DFT results

According to HSE06, the (010) surface of La5CoAu2 (Pbam) (12.4 Å film) has a calculated band gap of 0.00 eV. At the HSE06 level, the (010) ordered Bi2S1.5Se1.5 surface (Pmc21) (11.5 Å thin film) shows a calculated band gap of 2.05 eV. At the r2SCAN level, the (10-10) Pb6STe5 surface (P-3m1) (7.8 Å thin film) shows a calculated band gap of 0.75 eV. According to HISS, the (110) Y3NbRu4 surface (P4/mmm) (6.9 Å thin film) has a calculated band gap of 0.00 eV. At the r2SCAN level, the (11-20) Sr2AuN surface (R-3m) (5.7 Å thin film) (remark: doubtful: the gap is so narrow that the bands may be crossed or inverted) shows a calculated band gap of 0.03 eV. At the M05-2X level, Cs2AlH5 (P4/mmm) shows a calculated band gap of 5.07 eV. At the r2SCAN+D3(BJ)-ATM level, Sr2YSbO6 (R-3) shows a calculated band gap of 4.83 eV. At the HSE06 level, the (010) surface of SrW2O6 (C2/m) (8.8 Å film) shows a calculated band gap of 2.91 eV.